Calculated properties

| formula | symmetry | case | method | remark | result |
|---|---|---|---|---|---|
| bare monoclinic HfO2(-111) | - | O atom (in C3H5O2; bonded to C, and to Hf of the surface; one of 2 alike) of reacted EtCOOH (split into C3H5O2 (on Hf) and H (on O)), coverage 0.76 per nm² | r2SCAN ΔSCF on r2SCAN+rVV10 geometries | not checked against measurements; other products may be lower | core-level O 1s binding-energy shift relative to O bonded to C in gaseous EtCOOH -0.89 eV; initial-state part of the O 1s shift (relative to O bonded to C in gaseous EtCOOH) 0.89 eV; final-state (screening) part of the O 1s shift (relative to O bonded to C in gaseous EtCOOH) -1.78 eV |
| β-Ga$_2$O$_3$ | C2/m, #12 | H$_{i}$–Fe$_{Ga}$, charge 0, spin 2, on the Ga site with 6 O at a mean 2.00 Å, about C1 symmetry, nucleus: Fe with 6 O at 1.99 to 2.30 Å, part of the defect and with the most spin | r2SCAN on HSE06 geometries | transition-metal guests' couplings missed their lab check; the orbital term is left out, and may be large | isotropic ⁵⁷Fe hyperfine coupling constant A$_{iso}$ -16.5 MHz; ⁵⁷Fe dipolar hyperfine parameter A$_{dip}$ (A∥ = A$_{iso}$ + 2A_dip) 5.41 MHz |
| Si$_2$N$_2$O | Cmc2$_1$, #36 | O$_{N}$–N$_{O}$, charge -1, spin 1/2, about C1 symmetry, nucleus: O with 2 Si at 1.61 to 1.63 Å, 1.61 Å from the atom with the most spin | r2SCAN on HSE06 geometries | this charge is never the stable one | ¹⁷O nuclear quadrupole coupling e²Qq/h -4.31 MHz; net spin within the atom's Voronoi cell 0.089 electrons |
| AlAs | F$\bar{4}$3m, #216 | sulfur on the arsenic sublattice at the Al-core 90° Shockley partial dislocation, Burgers vector 1/6⟨112⟩, line along ⟨110⟩, glide plane (111), core structure: glide set, with the double-period reconstruction, one defect per 16.1 Å of line | HSE06 on r2SCAN geometries | the same calculation in r2SCAN missed its lab check in Si; includes the potential of a charged line, which depends on the cell | dislocation binding energy of the defect with charge +1, positive if attractive 0.69 eV |
| reaction Ti(N(CH3)2)2Cl2* + Si* → Ti(N(CH3)2)2Cl* + SiCl* on Si-terminated C49-TiSi2(021) (axes a < c < b) | - | - | RPBE//rev-vdW-DF2 | this method puts whole depositions too far uphill | reaction energy relative to isolated adsorbed species, without coadsorbate interactions -0.39 eV |
| fluorine atom adsorbed on the Sc termination of ScSi(010) | - | lattice axes ordered c < a < b, 1.7 F/nm², energetically most favourable site | RPBE on rescaled rev-vdW-DF2 geometries | the same calculation in rev-vdW-DF2 missed its lab check on pure metals | F adsorption energy, reference gaseous HF minus one-half H$_2$, negative = exothermic -2.06 eV |
| bare Ru(0001) | - | band of the rock of CH2 bonded to C and Ru (mixed with the skeletal bend at CH bonded to two C, Pt and Ru; Ru-C stretch of CH bonded to two C, Pt and Ru; the lower in wavenumber of 2 such; one mode per cell) at the reacting site after the step Pt(MeCp)Me3 → C9H15Pt* + H* (Pt(MeCp)Me3 dissociates at a C-H bond of the ring's methyl), 1.0 nm² cell | r2SCAN+rVV10 | not checked against measurements; the product may have lower forms | IR intensity per cell from the dynamic dipole normal to the surface 0.0 km/mol |
| solution-phase reaction HCl + Al(OH)2(PH2)(H2O) → PH3 + AlCl(OH)2(H2O) (solvent: water) | - | 1 M in pure H2O, no dissociation, no explicit solvent waters | r2SCAN-D4/SMD//B3LYP-D4 | checked against only a few measurements | change in Gibbs energy on reaction at 25 °C -129.9 kJ/mol |
| a regular Si-O bond near the interface of HfSiO4 on Si(001) | - | 0.1 Å into the Si from interface 1, the upper (001) face of Si against HfSiO4, total charge 0, reaction: among the atoms of Si-O + H2O, a step that breaks O-H and forms Si-O and O-H | r2SCAN+rVV10 + transition-state theory with a kT/h prefactor | one path at one site in one model; a more direct path may be much lower; not checked against measurements | log10(k$_{forward}$ [s⁻¹]), ZPE included, at 125 °C -9.5; log10(k$_{forward}$ [s⁻¹]), ZPE included, at 400 °C -0.1; log10 of the reverse-reaction rate per second with zero-point vibrational energy correction, 125 °C 6.1; log10 of the reverse-reaction rate per second with zero-point vibrational energy correction, 400 °C 9.1 |
| α-cristobalite SiO2(101) with 4.9 single silanols per nm² | - | loss peak (mostly the O-C stretch of CH3 bonded to O) in the infrared difference spectrum (after less before, reacting groups only, field normal to the surface, 20 cm-1 line width) of the step O-Hf(OMe)3* + H2O → O-Hf(OH)(OMe)2* + MeOH (earlier: Hf(OMe)4 monomer binds at O-H and loses OMe as MeOH), 1.6 nm² cell | r2SCAN+rVV10 | such values missed their lab check in r2SCAN+rVV10; the product may have lower forms | wave number (harmonic) 1200 cm-1 |
| WN | Pm$\bar{3}$m, #221 | Nb$_{W}$ center, chemical potentials bounded by the elemental phases or spontaneous vacancy formation, competing compounds not considered | optB86b-vdW on r2SCAN geometries | not checked against measurements | defect formation energy of dissolved Nb, W-rich chemical potentials, bulk Nb reference -0.82 eV; defect formation energy of dissolved Nb, N-rich chemical potentials, bulk Nb reference -1.90 eV |
| anatase TiO2 | I41/amd | N on O's site, net spin 1 μB at charge +6 and 0 μB at charge +5, in a metastable form at charge +6 | DFT (r2SCAN) | it has rearranged away from the named sites; one charge is never the lowest (negative U); an unsure charge correction; one charge would lose its carrier to a band; such energies were too low in their lab check | E$_{em}$ for electron capture at q = +6 (vertical, if radiative) 1.61 eV |
| gaseous HfCl3(NEtMe) | - | name: trichloro(ethylmethylamido)hafnium | binary-encounter-Bethe (BEB) theory on G0W0 levels//ωB97X-D3(BJ) | not checked against measurements | total electron ionization cross section at 10 eV 0.0788 Å²; total electron ionization cross section at 12 eV 0.443 Å²; total electron ionization cross section at 15 eV 3.41 Å²; total electron ionization cross section at 20 eV 9.42 Å²; total electron ionization cross section at 30 eV 17.6 Å²; total electron ionization cross section at 50 eV 24.0 Å² |
| reactant complex of the gas-phase abstraction NbH3Cp2 + NH2 → NbH2Cp2 + NH3 | - | doublet state | PW6B95-D3(BJ)//ωB97X-D3(BJ) | not checked against measurements | H − H(separated reactants) at 298 K -15.1 kJ/mol |
| baddeleyite (ZrO$_2$) | - | Sn$_{Zr}$ center, total magnetization (μB): 1 for q = -1, 0 for q = -2 | DD-r2SCAN | one charge is never the lowest (negative U); the host also self-traps holes; such values missed their lab check | E$_{em}$^vert (h⁺ capture, initial q = -2) 3.42 eV; vertical photoionization energy for hole emission from charge state -1 5.68 eV |
| bare Ir(111) surface | - | reaction W(CO)6 → W(CO)5* + CO* (dissociative adsorption), in-plane supercell area 1.02 nm² | rev-vdW-DF2//r2SCAN+rVV10 | r2SCAN+rVV10 missed its lab check on barriers; a barrierless path may exist; a higher saddle may lie on the way; other bonds change too | E$_a$ (relative to the path's starting point) 0.07 eV; energy of the transition state above the separated reactants -2.49 eV; reverse activation energy 0.07 eV |
| H$_{12}$Si$_{108}$ model of a-Si:H with 10% H | - | reaction Si-H + HCl → Si-Cl + H2 of one molecule with one Si-H bond, attack on Si at one representative 1.5 Å bond, its nearest-neighbour distances being 1.50 Å to H and 2.33, 2.35 and 2.48 Å to Si, with the outgoing H attached to 1 Si | PBE0-D3(BJ) on r2SCAN+rVV10 geometries | barely checked against measurements; a learned potential made the glass; some cells of the glass have a lower form; probably about 0.2 eV too low, to judge by coupled cluster on molecules | reaction barrier measured from the free molecule and the empty glass 0.93 eV |
| wurtzite AlN | P63mc | Y on Al's site next to interstitial N, charge +1, spin 1, about C1 symmetry, nucleus: Y with 6 N at 2.14 to 2.64 Å, part of the defect, 2.31 Å from the atom with the most spin | hybrid DFT (HSE06) | the isotropic part lacks core polarization | A$_{iso}$(⁸⁹Y) 6.76 MHz; Y-89 axial HFCC b (A∥ = a$_{iso}$ + 2b) -2.19 MHz |
| NO on Si(100)(2×1) with a single NH$_2$ and a single H on each dimer, the NH$_2$ groups aligned on one side of the row | - | molecular adsorbate, areal density 0.85 nm⁻² | ωB97M-V//r2SCAN+rVV10 | not checked against measurements; at best metastable, as a reacted form is lower in r2SCAN+rVV10 | ΔE$_{ads}$ (negative means binding) -0.11 eV |
| amorphous Al$_2$O$_3$ film on a β-Ga$_2$O$_3$($\bar{2}$01) substrate | - | O vacancy (charge +2; 1.0 Å into the amorphous Al2O3 from the interface; nearest its centre are O at 2.1 Å, Al at 2.2 Å and Al at 2.2 Å) in a stack | PBEsol on HSE06 geometries | atoms' shifts narrowly missed their lab check; one small model of the interface; the glass has partly ordered | initial-state ΔBE(Al 2p) due to the defect (single atom, lower ΔBE of 2 site types 2.8 Å from defect center) 0.66 eV; initial-state Al 2p core-electron binding energy shift (ΔCEBE) induced by the defect on one atom lying 2.8 Å from its centre, the higher in value of 2 classes at that radius 0.76 eV; initial-state ΔBE(O 1s) due to the defect (single atom, lower ΔBE of 2 site types 2.8 Å from defect center) 0.43 eV; initial-state O 1s core-electron binding energy shift (ΔCEBE) induced by the defect on one atom lying 2.8 Å from its centre, the higher in value of 2 classes at that radius 1.12 eV; defect-induced initial-state O 1s CLS of a single atom at 2.9 Å from the centre of the defect 0.82 eV; defect-induced initial-state O 1s CLS of a single atom at 3.1 Å from the centre of the defect -0.03 eV |
| amorphous In-Ga-Zn oxide (In:Ga:Zn = 3:1:2) | - | O atom (bonded to 4 In; 3.81 Å from the defect) at an O vacancy (charge +2; the missing O was bonded to 1 In, 2 Ga and 1 Zn; nearest metals Zn at 2.2 Å, Ga at 2.3 Å, Ga at 2.4 Å, In at 2.5 Å and Zn at 3.4 Å) | DFT (r2SCAN) | not checked against measurements; a learned potential made the glass; without the cell's charged background, about 0.2 eV higher per unit of positive charge; with the core hole its sign may differ | initial-state O 1s core-level binding energy shift relative to the O average in the defect-free film 0.38 eV; initial-state oxygen 1s core-electron binding energy minus that of the same atom without the defect -0.02 eV |
| α-Al$_2$O$_3$ | R$\bar{3}$c, #167 | Si$_{Al}$–C$_{O}$, minimum-energy configuration at every charge state | DD-r2SCAN | the supercell may bias an open shell's anisotropy; not checked against measurements | algebraically smallest eigenvalue of P$_{ij}$, the elastic dipole tensor, in the +1 charge state with E$_F$ at the valence-band edge (positive if the crystal expands) -2.2 eV; intermediate principal value of the elastic dipole tensor (positive = expansive) for charge state +1, Fermi level at the VBM 1.4 eV; P$_{max}$(q = +1, E$_F$ = E$_{VBM}$), largest eigenvalue of the elastic dipole tensor (positive = expansion) 13.0 eV |
| SiHCl$_3$* → SiHCl$_2$* + Cl* on a CoSi(100) slab (Co/Si-terminated) with a preadsorbed Cp coverage of 1.9 nm⁻² | - | slab cell with a surface area of 1.56 nm² | rev-vdW-DF2 | this method missed its lab check on clean surfaces' barriers; DFT didn't follow the whole path | reaction barrier measured from the adsorbed reactant 0.28 eV; E$_{TS}$ − E(separately adsorbed products) 1.62 eV |
| amorphous In-Ga-Zn oxide (In:Ga:Zn = 1:3:6) | - | O atom (bonded to 2 Ga and 2 Zn; 3.55 Å from the defect) at interstitial H (charge -1; as a hydroxyl; nearest metals Ga at 2.3 Å, Zn at 2.3 Å, Zn at 2.6 Å, Zn at 2.7 Å and Zn at 2.8 Å) | DFT (r2SCAN) | not checked against measurements; a learned potential made the glass; metals trap two of the electrons, and in HSE06 such forms are almost never as stable as charge +1; without the cell's charged background, about 0.2 eV higher per unit of positive charge; with the core hole its sign may differ | initial-state O 1s core-level binding energy shift relative to the O average in the defect-free film 0.03 eV; initial-state oxygen 1s core-electron binding energy minus that of the same atom without the defect 0.08 eV |